Calculated properties

H at an interstitial site (H_i) in hexagonal Ta2AlC (P63/mmc) (H at its most stable position, relative to H2 gas) was studied in PBEsol on rescaled r2SCAN geometries (remark: not checked against measurements), where its solution energy (without zero-point energy) equals 0.18 eV and its solution energy (with zero-point energy from r2SCAN) equals 0.22 eV.